one adsorbed B atom on an Au(100) substrate by PBEsol (remark: the same calculation in r2SCAN+rVV10 missed its lab check on barriers; the saddle lies beneath the surface) → activation energy for adatom hopping along the easiest direction 0.923 eV
lone Co adatom on the Cu-alloyed Ru(0001) surface, with Cu in 25% of top-layer sites by PBEsol (remark: not checked against measurements; the added element's arrangement is assumed) → activation energy for adatom hopping along the easiest direction 0.793 eV